Experimentally, unstrained KFeSe2 (C2/c) has an ordered moment of 3 μB (for Fe, moment perpendicular to chain).
Q: What does DFT-PBEsol give for KFeSe2 (space group C2/c) (-1% isotropic strain within the (001) plane)?
A: The largest local magnetic moment (spin contribution) is 2.614 Bohr magnetons, the strain-induced change in total energy is 0.649 meV per atom and the average in-plane stress (tensile positive) is -0.420 GPa.